Computed values

r2SCAN+rVV10 predicts that a full inhibitor layer of aniline (bound by aniline → C6H6N* + H*) on bare C54-TiSi2(001) (1.57 nm² cell, 4.5 molecules per nm²) (remark: this method missed its lab check on layers' densities and losses; the full layer is bonded otherwise than a lone molecule; the slab has a lower form) has an average energy change of the reaction per molecule of -1.41 eV and an energy change on re-adsorption of the most loosely bound inhibitor molecule of -1.07 eV.
binary-encounter-Bethe (BEB) theory on Hartree-Fock orbitals with an ωB97M-V threshold gives gaseous PtBr2(CO) (name: dibromo(carbonyl)platinum) (remark: not checked against measurements; Hartree-Fock's electronic state may differ from DFT's) a maximum total EI cross section of 14.9 Å² and an electron energy at the peak of the ionisation cross section of 72 eV.
r2SCAN-D4//ωB97X-D3(BJ) gives the gas-phase silylation Rh(acac)(cod) + SiH4 → Rh(SiH3)(cod) + Hacac (Hacac: acetylacetone (enol), acac: acetylacetonate, cod: 1,5-cyclooctadiene) (remark: not checked against measurements) an enthalpy change of the reaction at 298 K of 148.0 kJ mol⁻¹.
PBEsol + dilute-defect thermodynamics gives a Si antisite on the W site in pentatungsten trisilicide (I4/mcm, #140) (W at the 16k position) (remark: not checked against measurements) an E$_{f}$,eff (low T, stoichiometric composition) of 2.08 eV.
optB88-vdW//rev-vdW-DF2 predicts that scission of surface-bound CH$_{3}$N(CH$_{3}$)CCH into surface-bound N(CH$_{3}$)$_{2}$ and CHC on the Al/Ni termination of NiAl(110) (remark: not checked against measurements) has a ΔE$_{rxn}$ (species adsorbed separately) of 0.20 eV.
HSE06-D3(BJ)//r2SCAN+rVV10 gives the reaction Mo(CO)6 → Mo(CO)5* + CO at a full inhibitor layer of iodoethane (bound by EtI + H* → C2H5* + HI; 4.5 per nm²), less one molecule per cell, on amorphous Al$_{2}$O$_{3}$ with 7.2 OH/nm² (simulation cell cross-section 1.11 nm²) (remark: not checked against measurements; one patch of a glass that a learned potential made; the separated products may be too high; the slab has a lower form) a ΔE, separated reactants → separated products of 0.46 eV.
PBE0-D3(BJ)/SMD//B3LYP-D4 predicts that the SiH-Si + HF$_{2}$⁻ reaction in water (Si–Si cleavage, (111)-like corner of the H-capped Si10 cage) (with 3 extra explicit water molecules and 1 M etchant, via an associative route) (remark: this method missed its lab check) has a ΔG of the reactant complex vs. separated reactants (25 °C) of 29.9 kJ mol⁻¹, a Gibbs activation energy ΔG‡ of TS1 measured from the separate reactants (2 H transfers with formation of the Si-F bond, 25 °C) of 76.5 kJ mol⁻¹, a Gibbs free energy of the intermediate (adduct) relative to the separated reactants at 25 °C of 67.7 kJ mol⁻¹, a ΔG‡ measured from the separated reactants at 25 °C (TS2: Si–Si scission and H transfer) of 128.3 kJ mol⁻¹ and a G(product complex) − G(separated reactants) at 25 °C of -2.2 kJ mol⁻¹.
r2SCAN gives a C-for-Si substitution next to a Ga-for-Si substitution in alpha-quartz silica (P3$_{2}$21, #154) (charge -1, C1 symmetry, local vibrational mode: the highest of 5, mainly a stretch of O-C) (remark: may lie within the host's longitudinal optical band) a fraction of the mode's kinetic energy localized on the defect's C atom of 0.35, a fractional contribution to the kinetic energy of the mode from one oxygen atom located 1.33 Å from the defect carbon of 0.23 and a vibration angle of the defect's C atom with respect to the c-axis of 40 °.